Calculated properties

crystal; system; functional; remark; result
amorphous SiO₂ with 4.1 OH/nm²; "tetrakis(dimethylamido)zirconium adsorbed on a full inhibitor layer of bis(dimethylamino)dimethylsilane (bound by SiMe2(NMe2)2 + H* → SiC4H12N* + C2H7N; 2.1 per nm²), A = 1.45 nm² per cell"; r2SCAN+rVV10; "not checked against measurements; one patch of a glass that a learned potential made; the slab has a lower form"; molecular adsorption energy (negative if bound) -0.73 eV
bare Mo(110) versus bare amorphous HfO2; "initial uptake of MoO2Cl2 after the inhibitor (dimethylamino)trimethylsilane (100 Pa; a full layer wherever it stays), under 10 Pa of precursor"; transition-state theory on r2SCAN+rVV10 (no better than guessing on published processes); "this method missed its lab check on sticking probabilities; first steps on ideal surfaces, not a film's selectivity; one patch of a glass that a learned potential made; the limits are for a further step that takes 1 s or no time; this approach missed its lab check on selectivity; uptake on Mo(110) may be too high; uptake on bare HfO2 is rough"; "lower limit of log10 of the uptake rate on Mo(110) over that on bare HfO2 (250 °C) 0.0; lower limit of log10 of the uptake rate on Mo(110) over that on bare HfO2 (400 °C) 0.0; upper limit of log10 of the uptake rate on Mo(110) over that on bare HfO2 (250 °C) 3.2; upper limit of log10 of the uptake rate on Mo(110) over that on bare HfO2 (400 °C) 6.3"
amorphous InGaZnO₄ with 6.9 OH groups/nm²; "surface Ga atom (bonded to 3 O, and to C of the adsorbate; 2.0 Å below the adsorbate-free surface's top heavy atom) beside reacted AlEt3 (split into C4H10Al (on O) and C2H5 (on Ga)), adsorbate coverage of 0.86 per nm²"; HSE06 ΔSCF on r2SCAN+rVV10 geometries; "its lab check passed, but had no case like this; one small patch, and a learned potential made the glass; the surface is metastable, as it has a lower form; other products may be lower"; core-level Ga 2p3/2 binding-energy shift (relative to the substrate's own line) -0.15 eV
Si(100)-(2×1), with one H on each dimer atom; "N atom (in FN; bonded to F, and to 2 Si of the surface) of reacted NF3 (split into FN (on Si) and 2 × F (on Si)), coverage 0.85 per nm²"; r2SCAN on r2SCAN+rVV10 geometries; "other products may be lower; less sure, as electrons probably drifted into a level that the hole pulls down"; "Bader charge of N (with the core hole, counting its charge) -1.01 e; adsorbate's gain of Bader electrons with the core hole (which overstates the charge transfer) 0.55"